Calculated properties

## diamond-cubic germanium, silicon–hydrogen complex (Si$_\text{Ge}$–H$_\text{i}$), in its lowest form at each charge
DFT-HSE06 results
hydrostatic strain-induced shift in formation energy for charge state q = -1 at ΔV/V = -1.5%, with E$_{F}$ at the valence band maximum: 0 meV
hydrostatic strain-induced shift in formation energy for charge state q = -1 at ΔV/V = +1.5%, with E$_{F}$ at the valence band maximum: -3 meV
change in defect formation energy at -2% biaxial strain in the (001) plane, most favorable orientation, charge state -1, Fermi level at the VBM: -109 meV
change in defect formation energy at +2% biaxial strain in the (001) plane, most favorable orientation, charge state -1, Fermi level at the VBM: -190 meV
strain-induced shift in formation energy for the lowest-energy defect orientation, uniaxial stress along [110], -1% strain, q = -1, E$_{F}$ = E$_{VBM}$: -74 meV
strain-induced shift in formation energy for the lowest-energy defect orientation, uniaxial stress along [110], +1% strain, q = -1, E$_{F}$ = E$_{VBM}$: -50 meV